{"compound": "MgTe", "space_group": "No. 164", "method": "r2SCAN+rVV10", "volumetric mass density [g/cm^3]": 3.81, "E_hull (compound itself excluded from the hull) [meV per atom]": 66, "E_coh [eV per atom]": 3.12, "measured": "MgTe (phase not stated): cohesive energy 132 kcal/mol, or 2.86 eV per atom (four-coordinate structure); MgTe (wurtzite, P63mc): density 3.85 g/cm³"}